First-principles data

## ZnSiN2 [P-6m2]
MACE-MPA-0 (machine-learned potential) results
elastic constant C44: 162.5 GPa

## Rb4Ca3CdCl12 [Im-3m, #229], uniaxially strained by -0.75% along [001]
PBEsol results
computed smallest direct gap: 4.557 eV

## IrCoNi2Si8 [Cm, #8]
SevenNet-0 (machine-learned potential) results
shear modulus (Hill average): 11.55 GPa
Young's modulus (Hill average): 33.85 GPa

## zinc-blende CdTe [F-43m], -1% biaxial strain in the (001) plane
PBE0 results
computed band gap: 2.06 eV
experiment: unstrained CdTe (F-43m): band gap 1.45 eV (298 K)